Crystal & Symmetry & Case & Functional & Result & experiment \\
\hline
ordered PbTe$_{0.25}$S$_{0.25}$Se$_{0.5}$ & P4mm & 1 + 1 superlattice & PBEsol & calculated density 8.126 g/cm^3; mean nearest-neighbor separation 2.943 Å; lattice constant a 4.343 Å; unit cell dimension c 12.42 Å; mean nearest-neighbour (NN) distance of sulfur for a coordination number of 6 3.044 Å; mean nearest-neighbour (NN) distance of tellurium for a coordination number of 6 3.131 Å & - \\
ordered In$_{0.25}$Ga$_{0.75}$As$_{0.5}$P$_{0.5}$ & Pm & 2 + 2 superlattice & PBEsol & calculated density 4.916 g/cm^3; mean nearest-neighbor separation 2.400 Å; lattice constant a 5.657 Å; b 3.999 Å; unit cell dimension c 8.000 Å; conventional unit cell angle β 90.08 deg & - \\
ordered LiTa$_{0.5}$Nb$_{0.5}$NCl & P3m1 & 2 + 2 superlattice & PBEsol & calculated density 6.051 g/cm^3; mean nearest-neighbor separation 2.226 Å; lattice constant a 3.049 Å; unit cell dimension c 26.35 Å; mean nearest-neighbour (NN) distance of niobium for a coordination number of 6 2.355 Å; mean nearest-neighbour (NN) distance of tantalum for a coordination number of 6 2.358 Å & - \\
Bi2ScAlO6 & R3 & 1 + 1 superlattice & PBEsol & calculated density 7.947 g/cm^3; mean nearest-neighbor separation 2.019 Å; lattice constant a 5.543 Å; unit cell dimension c 13.80 Å; mean nearest-neighbour (NN) distance of aluminum for a coordination number of 6 1.931 Å; mean nearest-neighbour (NN) distance of scandium for a coordination number of 6 2.099 Å & - \\
Nb4AlGaC2 & P-6m2 & 3 + 3 superlattice & PBE & calculated density 7.013 g/cm^3; mean nearest-neighbor separation 2.351 Å; lattice constant a 3.126 Å; unit cell dimension c 41.33 Å; mean nearest-neighbour (NN) distance of gallium for a coordination number of 12 2.983 Å; mean nearest-neighbour (NN) distance of aluminum for a coordination number of 12 3.001 Å & - \\
ordered Ta$_{0.5}$Nb$_{0.5}$C & P$\bar{6}$m2 & - & PBE & calculated density 10.64 g/cm^3; mean nearest-neighbor separation 2.273 Å; lattice constant a 3.054 Å; unit cell dimension c 11.51 Å; mean nearest-neighbour (NN) distance of carbon for a coordination number of 6 2.276 Å & - \\
SnPbCSi & Pmm2 & 1 + 1 superlattice & r²SCAN & calculated density 6.691 g/cm^3; mean nearest-neighbor separation 2.371 Å; lattice constant a 3.865 Å; b 4.065 Å; unit cell dimension c 5.782 Å; mean nearest-neighbour (NN) distance of tin for a coordination number of 4 2.410 Å & - \\
Ga$_{4}$N$_{2}$AsP & Pm & 1 + 1 superlattice & PBEsol & calculated density 5.437 g/cm^3; mean nearest-neighbor separation 2.068 Å; lattice constant a 5.751 Å; b 3.506 Å; unit cell dimension c 6.253 Å; conventional unit cell angle β 90.04 deg & - \\
LaYAl$_{2}$O$_{6}$ & R32 & 1 + 1 superlattice & PBEsol & calculated density 5.998 g/cm^3; mean nearest-neighbor separation 1.983 Å; lattice constant a 5.309 Å; unit cell dimension c 12.85 Å; mean nearest-neighbour (NN) distance of lanthanum for a coordination number of 12 2.658 Å; mean nearest-neighbour (NN) distance of yttrium for a coordination number of 12 2.651 Å & - \\
Pb$_{3}$CdSe$_{2}$S$_{2}$ & R$\bar{3}$m & 4 + 4 superlattice & PBEsol & calculated density 7.809 g/cm^3; mean nearest-neighbor separation 2.911 Å; lattice constant a 4.161 Å; unit cell dimension c 81.35 Å; mean nearest-neighbour (NN) distance of selenium for a coordination number of 6 2.981 Å; mean nearest-neighbour (NN) distance of sulfur for a coordination number of 6 2.905 Å & - \\
HfSn$_{3}$Se$_{4}$S$_{4}$ & Pm & 4 + 4 superlattice & PBE+D3(BJ) & calculated density 5.631 g/cm^3; mean nearest-neighbor separation 2.616 Å; lattice constant a 6.512 Å; b 3.716 Å; unit cell dimension c 23.86 Å; conventional unit cell angle β 90.44 deg & - \\
PdCl$_{2}$ & C2/c & - & rev-vdW-DF2 & calculated density 4.192 g/cm^3; mean nearest-neighbor separation 2.326 Å; lattice constant a 12.07 Å; b 3.718 Å; unit cell dimension c 6.413 Å; conventional unit cell angle β 102.6 deg & PdCl2 (phase not stated): density 4 g/cm³ (291 K) \\
Hf$_{2}$AlAsTe$_{2}$ & P$\bar{4}$m2 & - & PBE & calculated density 8.460 g/cm^3; mean nearest-neighbor separation 2.821 Å; lattice constant a 3.740 Å; unit cell dimension c 10.02 Å; mean nearest-neighbour (NN) distance of hafnium for a coordination number of 8 2.909 Å & - \\
ordered SnS$_{0.5}$Se$_{0.5}$ & R$\bar{3}$m & - & PBEsol & calculated density 5.794 g/cm^3; mean nearest-neighbor separation 2.903 Å; lattice constant a 4.138 Å; unit cell dimension c 20.20 Å; mean nearest-neighbour (NN) distance of selenium for a coordination number of 6 2.965 Å & - \\
AlGaP2 & P-4m2 & 1 + 1 superlattice & PBE & calculated density 3.151 g/cm^3; mean nearest-neighbor separation 2.383 Å; lattice constant a 3.898 Å; unit cell dimension c 5.503 Å; mean nearest-neighbour (NN) distance of gallium for a coordination number of 4 2.390 Å; mean nearest-neighbour (NN) distance of aluminum for a coordination number of 4 2.381 Å & - \\
ordered Hf$_{0.25}$Ti$_{0.25}$Zr$_{0.5}$N & P$\bar{6}$m2 & 2 + 2 superlattice & PBE & calculated density 8.448 g/cm^3; mean nearest-neighbor separation 2.239 Å; lattice constant a 3.127 Å; unit cell dimension c 21.57 Å; mean nearest-neighbour (NN) distance of hafnium for a coordination number of 6 2.258 Å; mean nearest-neighbour (NN) distance of titanium for a coordination number of 6 2.202 Å & - \\